{"formula": "monoclinic Ti3ZnAl", "sg": "#15", "xc": "hybrid DFT (HSE06)", "electronic density of states near the Fermi level (within about 0.4 eV) [states/eV per atom]": 0.644}